Computed values

When the (01-15) surface of Sr3V2O8 in R-3m is calculated with r2SCAN meta-GGA (remark: about 2.6 eV less on a face of like energy; the crystal distorts in a learned potential), the ionization potential (semilocal DFT) is 6.80 eV and the electron affinity at the semilocal level is 2.70 eV.

We ran r2SCAN meta-GGA on the (111) surface of La6AgSb5 in Cmcm and found that its workfunction is 3.49 eV.